Calculated properties

DFT-PBEsol run on Zn diffusion along the (20-21)[1-210] symmetric tilt grain boundary in hcp Ru (remark: the same calculation in r2SCAN missed its lab check) finished: Q ∥ [1-210] (incl. any defect formation) = 3.29 eV, Q ∥ [10-1-4] (incl. any defect formation) = 4.76 eV, minimum activation energy over directions, referenced to bulk diffusion = -1.70 eV, activation enthalpy of s·δ·D_gb relative to volume diffusion, lowest-energy direction = -2.44 eV
RPBE run on grain boundary diffusion of Co along the Σ5 (310)[001] symmetric tilt grain boundary in fcc Ir (remark: the same calculation in r2SCAN missed its lab check) finished: Q ∥ [001] (incl. any defect formation) = 1.85 eV, Q ∥ [1-30] (incl. any defect formation) = 2.16 eV, minimum activation energy over directions, referenced to bulk diffusion = -1.96 eV, activation enthalpy of s·δ·D_gb relative to volume diffusion, lowest-energy direction = -2.09 eV
DFT-r2SCAN run on zirconium volume diffusion in crystalline fcc copper (remark: this method missed its lab check) finished: total activation energy for diffusion = 1.56 eV
DFT-PBEsol run on Pb diffusion in bulk Rh (remark: the same calculation in r2SCAN missed its lab check) finished: total activation energy for diffusion = 3.58 eV
DFT-PBEsol run on Nb diffusion along the Σ3 (111)[1-10] symmetric tilt grain boundary in bcc Mo (remark: the same calculation in r2SCAN missed its lab check) finished: Q ∥ [1-10] (incl. any defect formation) = 2.18 eV, Q ∥ [11-2] (incl. any defect formation) = 2.18 eV, minimum activation energy over directions, referenced to bulk diffusion = -2.08 eV, activation enthalpy of s·δ·D_gb relative to volume diffusion, lowest-energy direction = -2.10 eV